Computed values

HfZr2TiO8 in I-42m, under biaxial strain of -1% in the (110) plane | r²SCAN | min. optical phonon freq. at Γ (imag. as negative): 94.38 cm⁻¹